Computed values

## orthorhombic Ni<sub>2</sub>MgH<sub>3</sub> (Cmce)
HSE06 hybrid DFT results
theoretical band gap: 0.00 eV

## orthorhombic Al<sub>3</sub>Pd<sub>5</sub> (Pbam), point defect Li<sub>Al</sub> (8-fold site), site fraction 1/12
r2SCAN meta-GGA results
substitution energy: 0.85 eV